DFT results

formula & symmetry & functional & result \\
\hline
AuIrNb$_{2}$ & P4/mmm, no. 123 & r2SCAN & Nb 4d orbital occupancy per atom 4.3; normalized first moment of the occupied Nb 4d projected density of states about E$_{F}$ -2.45 eV; Ir 5d orbital occupancy per atom 7.8; normalized first moment of the occupied Ir 5d projected density of states about E$_{F}$ -3.46 eV; Au 5d orbital occupancy per atom 9.5; normalized first moment of the occupied Au 5d projected density of states about E$_{F}$ -5.28 eV \\
IrPd$_{3}$Te$_{8}$ & C2/m, no. 12 & r2SCAN+rVV10 & Pd 4d orbital occupancy per atom 9.1; normalized first moment of the occupied Pd 4d projected density of states about E$_{F}$ -3.82 eV; Ir 5d orbital occupancy per atom 8.1; normalized first moment of the occupied Ir 5d projected density of states about E$_{F}$ -3.02 eV; Te 5s orbital occupancy per atom 1.9; normalized first moment of the occupied Te 5s projected density of states about E$_{F}$ -11.70 eV \\
Ba2AuSnSe5 & Cmc21 & r2SCAN+rVV10 & Sn 5p orbital occupancy per atom 2.0; Se 4p orbital occupancy per atom 4.9; normalized first moment of the occupied Se 4p projected density of states about E$_{F}$ -2.08 eV \\
Sn$_{2}$Zn$_{2}$Mg$_{2}$Ba & R$\bar{3}$m, no. 166 & r2SCAN & Ba 5p orbital occupancy per atom 6.0; normalized first moment of the occupied Ba 5p projected density of states about E$_{F}$ -14.16 eV; Zn 3d orbital occupancy per atom 10; normalized first moment of the occupied Zn 3d projected density of states about E$_{F}$ -7.80 eV; Sn 5s orbital occupancy per atom 1.7; normalized first moment of the occupied Sn 5s projected density of states about E$_{F}$ -7.51 eV \\